1. monoclinic TaNb2W3 (No. 10): r²SCAN volume 16.8 Å³ per atom
2. orthorhombic Ba2TiSnO6 (No. 25): rigid-ion Morse (force field) (remark: doubtful) volume 13.4 Å³ per atom